Simulation summary

| formula | space group | system | theory | remark | result |
|---|---|---|---|---|---|
| OH-terminated amorphous SiO₂ (4.1 OH nm⁻²) | - | reaction O-H* + SiH2I2 → O-SiHI2* + H2, 1.45 nm² supercell | HSE06-D3(BJ)//r2SCAN+rVV10 | r2SCAN+rVV10 missed its lab check on barriers; one patch of a glass that a learned potential made; the slab has a lower form | reaction barrier from the adsorbed state 1.47 eV; saddle-point energy relative to the isolated reactants 0.51 eV |
| aqueous oxidation of the Si-H bond of Si(AsH2)(SiH3)(OH)-H (a cluster model of silicon with arsenic) by peracetic acid | - | etchant conc. 1 M, single-step oxidation, 3 added explicit H₂O | ωB97M-V/C-PCM//B3LYP-D4 | this method missed its lab check; the change with temperature is unreliable | log10 of the pseudo-first-order Eyring rate constant per bond in s⁻¹ at 80 °C and 1 mol/L etchant -7.5 |
| Bi7Cu4S12 | C2/m | r2SCAN structure, axes b < c < a | r2SCAN + Boltzmann transport with a constant mean free path | this method missed its lab check; a component's sign depends on the scattering that is assumed; so anisotropic that a polycrystal's value can lie far from the mean | orientation-averaged normal Hall coefficient at 295 K (low field, negative for n-type conduction) -75.6 ×10⁻¹⁰ m³/C |
| AlN:Mg,Ta (25 and 12.5 cat%, respectively), layered hexagonal structure with the layers fixed flat | - | lattice-matched in plane to wurtzite (0001), biaxially strained by -2%, one SQS supercell (Al₃₀Mg₁₂Ta₆N₄₈) | r2SCAN+rVV10 | - | mean Bader charge on Al atoms 2.52 e; mean Bader charge on Ta atoms 2.51 e; mean Bader charge on Mg atoms 1.69 e; mean Bader charge on N atoms -2.31 e |